Calculated properties

We ran DFT-PBEsol on CoScC in P4$_{2}$/mmc, tetragonal (ferromagnetic (110) planes stacked antiferromagnetically) (remark: doubtful) and found that its largest spin moment on one atom is 0.441 μB.